Compound; Space group; Case; Functional; Remark; Surface energy σ [J/m2]
Hf₃Rh₂C₂ (hafnium rhodium carbide); I4/mmm; (1 1 0) face; DFT (r2SCAN); -; 1.94
cubic perovskite NbBaO₃(3 1 0) slab; Pm3̄m; -; DFT (r2SCAN); -; 1.46
Pt₆Cu₅Ge (platinum copper germanide); Cmmm; (0 1 0) face; DFT (r2SCAN); -; 1.79
HgGa4Sb4Te; R3m; (11-20) surface; r2SCAN+rVV10; -; 0.57
La-Ga-Al compound LaGa₂Al₂; I4/mmm; (1 1 0) face; DFT (r2SCAN); -; 0.87
Ca-Au-Pb compound Ca₂Au₂Pb; P4/mbm; (2 2 1) face; DFT (r2SCAN); -; 0.74
Nb₂CP MAX phase(101̄1) slab; -; -; DFT (PBEsol); -; 2.32
Ni-Ir compound Ni₇Ir; Fm3̄m; (3 3 1) face; DFT (r2SCAN); -; 2.44
Ti6Ge2C; P-3m1; (10-13) surface; DFT (r2SCAN); -; 2.06
Co6GaSn; P4/mmm; (113) surface; DFT (r2SCAN); -; 1.75
UNiAs₂ (uranium nickel arsenide); P4/nmm; (2 0 1) face; DFT (r2SCAN); perhaps lowered by a distortion; 1.19
TbMnSi2; Cmcm; (150) surface; DFT (r2SCAN); -; 1.26
Zn₃Al₂S₆ (zinc aluminum sulfide); C2; (2 1 1̄) face; DFT (r2SCAN); -; 0.65
Ti-Cu-Bi compound Ti₅CuBi₃; P6₃/mcm; (0001) face; r2SCAN+rVV10; -; 1.41
InB₃O₆(1 0 1̄) slab; C2; -; DFT (r2SCAN); -; 0.83
CuZrSiP(0 0 1) slab; P4/nmm; -; DFT (r2SCAN); -; 1.67
La₃YO₆ (lanthanum yttrium oxide); R3̄; (123̄2) face; DFT (r2SCAN); -; 1.08
Fe-Ti-Ga compound Fe₂TiGa; Fm3̄m; (1 1 1) face; DFT (r2SCAN); -; 1.91
ZrCuGeSi; P4/nmm; (112) surface; DFT (r2SCAN); -; 1.68
Ti-W compound Ti₈W₇; P4₂/mnm; (3 0 1) face; DFT (r2SCAN); -; 2.65
La₂ZnO₄ (lanthanum zinc oxide); Cmce; (1 3 1) face; DFT (r2SCAN); -; 0.97
Zr₃SiO₈(1 1 2) slab; I4̄2m; -; DFT (r2SCAN); -; 1.54
HfZrN2; P4/mmm; (110) surface; DFT (r2SCAN); -; 1.63
NaBaHg6; P-6m2; (11-20) surface; DFT (r2SCAN); -; 0.36
La-Ga-Bi compound LaGaBi₂; P6/mmm; (112̄1) face; r2SCAN+rVV10; -; 0.88
Cu-Ag compound Cu₂₇Ag₁₃; P1; (1 1 1) face; DFT (r2SCAN); -; 1.30
PrRh2Ge2; I4/mmm; (103) surface; DFT (r2SCAN); -; 1.28
Tc-Fe-Al compound TcFeAl; I4mm; (1 0 3) face; DFT (r2SCAN); -; 2.38
Sr-Au-Al compound SrAu₂Al₂; I4/mmm; (1 0 3) face; DFT (r2SCAN); -; 0.93
BaCu2Ge; Pmmn; (100) surface; DFT (r2SCAN); -; 0.76
olivine dimagnesium silicate(1 2 1) slab; -; -; DFT (r2SCAN); -; 1.53
Mn-Co-Ga compound Mn₅Co₆Ga; Cmmm; (1 0 0) face; DFT (r2SCAN); -; 2.30